crystal, space group, system, theory, frequency below which heat is carried (50%) [cm-1], frequency below which heat is carried (90%) [cm-1]
KAuO2 (potassium aurate(III)), "Pmmm, #47", at 600 K, DFT-r2SCAN, 96, 249